Calculated properties

tetragonal Zn4SiTe6 (P-42_1m); r2SCAN+rVV10; net magnetization 0.00 Bohr magnetons per atom
(110)-oriented GaAs covered with 1-plane Si, then H, then Au; PBEsol; common logarithm of the midgap density of states (DOS) 13.84 per eV and cm²; work per unit area to separate the interface into two free surfaces 0.820 J m-2
tetragonal BiYO3 (P4/nmm); r2SCAN+D4; net magnetization 0.00 Bohr magnetons per atom
+2%-strained 3C-SiC(111) with 66.7% F and 33.3% Cl coverage on its Si face; VASP (HSE06); E_vac − E_VBM 8.18 eV